Formula & System & Method & Remark & Isotropic ⁷⁵As hyperfine coupling a [MHz] & Axial ⁷⁵As hyperfine coupling b (A∥ = a + 2b) [MHz] \\
\hline
zinc-blende GaAs & Ga-N pair (GaAs–NAs), charge -1, spin 1/2, about C1 symmetry, nucleus: As with 4 Ga at 2.44 to 2.59 Å, 3.81 Å from the atom with the most spin & hybrid DFT (HSE06) & the isotropic part lacks core polarization; in a test radical the isotropic part was over 25% off the all-electron value & 64.7 & 15.0 \\